Simulation summary

According to RPBE//r2SCAN+rVV10, the reaction CH3* + H* → CH4(g) (recombinative desorption) at two top atoms that face each other across a trough (Al-CH3 and Sb-H) on otherwise clean AlSb(110) (1.61 nm² cell) (remark: not checked against measurements) has a reaction energy to the separated products of -0.93 eV, a reaction energy ΔE before by-product desorption, products adsorbed of -0.80 eV and a desorption energy of the gaseous product of -0.13 eV.

According to HSE06-D3(BJ)//r2SCAN+rVV10, the reaction I* + H* → HI(g) (recombinative desorption) at neighbouring atoms of two dimers in one row (Ge-I and Sn-H) on otherwise H-covered Ge(001)-2×1 (2.56 nm² cell) (remark: not checked against measurements) has a reaction energy to the separated products of 2.37 eV.

At the HSE06-D3(BJ)//r2SCAN+rVV10 level, the ligand transfer F* + SiCl2(CH3)2 → Cl* + SiFCl(CH3)2, which hands Cl to a top Li atom (originally bonded to 5 F) on LiF(100) (1.18 nm² cell) (remark: not checked against measurements; the product has a lower form) shows a reaction energy from the separated reactants to the separated products of 1.40 eV and a product desorption energy of 1.29 eV.

At the r2SCAN+rVV10//rev-vdW-DF2 level, Al(CH3)I(ads) → Al(CH3)(ads) + I(ads) on Al/Cu-terminated θ-CuAl2(101) (remark: this method puts whole depositions too far uphill) shows a reaction energy at infinite separation of the adsorbed species of -0.26 eV.

According to RPBE//r2SCAN+rVV10, the etch step (*N)2SiF2 + H2O(g) → (*N)SiF2(OH) + *NH (H2O breaking the Si-N back bond; once the site has reacted with 1 HF) on β-Si3N4(10-10) with surface group densities of 4.5 nm⁻² for NH2 and 4.5 nm⁻² for NH (supercell cross-section 1.32 nm²) (remark: not checked against measurements; other bonds change too) has a reaction energy from separated reactants to product at the most favorable site found of -0.26 eV.

At the r2SCAN+rVV10 level, the reaction O-H* + O-Ti(OH)3* → (O)2Ti(OH)2* + H2O (condensation; following O-H* + TiCl4 → O-TiCl3* + HCl and then O-TiCl3* + H2O → O-TiCl2(OH)* + HCl and then O-TiCl2(OH)* + H2O → O-TiCl(OH)2* + HCl and then O-TiCl(OH)2* + H2O → O-Ti(OH)3* + HCl; the grafted Ti is bonded to two O of the surface) on hydroxylated anatase TiO2(001), with 4.7 terminal OH per nm² (1.28 nm² cell) (remark: not checked against measurements) shows a reaction energy to the separated products of 1.94 eV, a reaction energy including product desorption, at the best site found of 0.65 eV, a reaction energy ΔE before by-product desorption, products adsorbed of 0.33 eV and a desorption energy of the gaseous product of 1.61 eV.

According to RPBE//rev-vdW-DF2, the reaction AlFI* → AlI* + F* on Al-terminated Ni2Al3(10-11) (remark: this method puts whole depositions too far uphill) has a reaction energy at infinite separation of the adsorbed species of -0.47 eV.

At the RPBE//rev-vdW-DF2 level, the reaction Ru(chd)(CO)* → Ru(CO)* + chd* on Al/Ru-terminated RuAl(110) (chd: 1,3-cyclohexadiene) (remark: this method puts whole depositions too far uphill) shows a reaction energy at infinite separation of the adsorbed species of 0.82 eV.

According to RPBE//r2SCAN+rVV10, the reaction OMe* + H* → MeOH (ligand's removal by adsorbed hydrogen; following MeOH → OMe* + H*) on unpassivated Al(111) surface (periodic surface cell, 1.10 nm²) (remark: not checked against measurements) has a reaction energy to the separated products of 0.18 eV, a reaction energy ΔE before by-product desorption, products adsorbed of 0.14 eV and a desorption energy of the gaseous product of 0.04 eV.

According to r2SCAN on r2SCAN+rVV10 geometries, the reaction Si-O + CH3OH → Si-OCH3 + H-O of one molecule with one Si-O bond in amorphous SiOCN with 11 at.% H (Si40O40N18C10H14 model) (for one 1.63 Å Si–O bond chosen for its low-energy transition state, attacked Si coordinated by 4 O, leaving O by 2 Si, Si–O–Si angle 156°) (remark: the same calculation in r2SCAN+rVV10 missed its lab check on reaction energies; the glass is a bond-switching model) has an energy of reaction from the separated gas molecule and glass, negative when energetically favored of -0.51 eV.

At the rev-vdW-DF2 level, the reaction W(C6H6)* + O* → W(cyclo[CCHCHCHCHCH])* + OH* on W(110) (remark: this method puts whole depositions too far uphill; an adsorbate's ring lies on the surface, and has nearly left its metal) shows a reaction energy at infinite separation of the adsorbed species of 0.74 eV.

At the RPBE//rev-vdW-DF2 level, the formation of SiH3* and H* from SiH4* on the Ni/Si-terminated NiSi(111) slab with Cl preadsorbed at an areal density of 6.9 nm⁻² (cell cross-section 1.16 nm^2) (remark: not checked against measurements; the layer rearranges into a higher form than its reference, and a lower one may exist) shows a reaction energy at infinite separation of the adsorbed species of -0.10 eV.

According to RPBE//rev-vdW-DF2, the reaction HCl* + O* → OH* + Cl* on Si/Ti-terminated Ti5Si3(0001) (remark: not checked against measurements; the program warned about an electronic state; an adsorbed atom has sunk below the surface) has a reaction energy at infinite separation of the adsorbed species of -1.34 eV.

According to r2SCAN+rVV10//rev-vdW-DF2, the reaction H2O* → OH* + H* on Ru(0001) precovered with 2.9 tmm per nm² (1.02 nm² cell, tmm: trimethylenemethane) (remark: not checked against measurements) has a reaction energy at infinite separation of the adsorbed species of -0.72 eV.

According to RPBE//rev-vdW-DF2, the reaction SiClI3* → SiI3* + Cl* on Si-terminated hexagonal MoSi2(10-11) (remark: not checked against measurements; the surface itself rearranges; an adsorbate has partly split) has a reaction energy at infinite separation of the adsorbed species of -0.62 eV.

According to r2SCAN on r2SCAN+rVV10 geometries, the reaction Nb-O + CH3OH → Nb-OCH3 + H-O of one molecule with one Nb-O bond in amorphous Nb2O5 (at one 2.05 Å bond picked for a low transition state, with the attacked Nb bonded to 6 O, and the leaving O to 2 Nb at an angle of 135° to the bond) (remark: the same calculation in r2SCAN+rVV10 missed its lab check on reaction energies; a learned potential made the glass; the search is unsure in glasses with a metal; the attacked bond doesn't fully break) has an energy of reaction from the separated gas molecule and glass, negative when energetically favored of 0.29 eV.

According to rev-vdW-DF2, the reaction Al(CH3CH(CH2)CH3)3Br* + ZrBr3* → Al(CH3CH(CH2)CH3)2Br* + Zr(CH3CH(CH2)CH3)Br3* on Al-terminated D023-ZrAl3(110) (remark: this method puts whole depositions too far uphill) has a reaction energy at infinite separation of the adsorbed species of -0.92 eV.

At the PBE0-D3(BJ) on r2SCAN+rVV10 geometries level, the reaction S-S + CH3OH → S-OCH3 + H-S of one molecule with one S-S bond in GeS2 in non-crystalline form (at one 2.06 Å bond picked for a low product, with the attacked S bonded to 1 S and 1 Ge, and the leaving S to 1 S and 1 Ge at an angle of 95° to the bond) (remark: the same calculation in r2SCAN+rVV10 missed its lab check on reaction energies; a learned potential made the glass) shows an energy of reaction from the separated gas molecule and glass, negative when energetically favored of 0.56 eV.

According to r2SCAN+rVV10, the reaction Mg-O + NH3 → Mg-NH2 + H-O of one molecule with one Mg-O bond in amorphous CaMgSi2O6 (lowest found in a search over such bonds) (remark: this method missed its lab check on reaction energies; a learned potential made the glass; the search is unsure in glasses with a metal; the attacked bond doesn't fully break) has an energy of reaction from the separated gas molecule and glass, negative when energetically favored of 0.18 eV.

According to r2SCAN+rVV10//rev-vdW-DF2, cyclo[C(CH3)CH2CH2CHCH](ads) → MeCpH(ads) + H(ads) on iridium(100) (MeCpH: 1-methylcyclopentadiene) (remark: not checked against measurements) has a reaction energy at infinite separation of the adsorbed species of -0.97 eV.

According to rev-vdW-DF2, the reaction Al(N(CH3)2)I* → Al(N(CH3)2)* + I* on Al/Cu-terminated η2-CuAl(001) (axes b < c < a) (remark: this method puts whole depositions too far uphill) has a reaction energy at infinite separation of the adsorbed species of 0.10 eV.

According to rev-vdW-DF2, Ta(CH3OH)(CH3O)3(NH)* dissociation into Ta(CH3O)3(NH)* + CH3OH* on the nitrogen-terminated (10-11) surface of ε-TaN (remark: this method puts whole depositions too far uphill) has a reaction energy at infinite separation of the adsorbed species of -0.96 eV.

According to RPBE//r2SCAN+rVV10, the reaction Cl* + H* → HCl(g) (recombinative desorption) at neighbouring atoms of two dimers in one row (Ge-Cl and Ge-H) on otherwise H-terminated Ge(001)-2×1 with −1.5% in-plane strain (periodic surface cell, 2.48 nm²) (remark: not checked against measurements) has a reaction energy to the separated products of 1.64 eV, a reaction energy ΔE before by-product desorption, products adsorbed of 1.91 eV and a desorption energy of the gaseous product of -0.27 eV.

At the optB88-vdW//rev-vdW-DF2 level, the reaction Hf(MeCp)(CH3)* → Hf(MeCp)* + CH3* on Hf/N-terminated HfN(100) (remark: this method puts whole depositions too far uphill) shows a reaction energy at infinite separation of the adsorbed species of 0.71 eV.